With r2SCAN+DMFT on the frontier bands at 600 K, paramagnetic, we obtain for orthorhombic LaVO3 (bands: r2scan, kelvin: 600) a persistent on-site moment m_loc with the frontier bands treated in DMFT of 2 Bohr magnetons.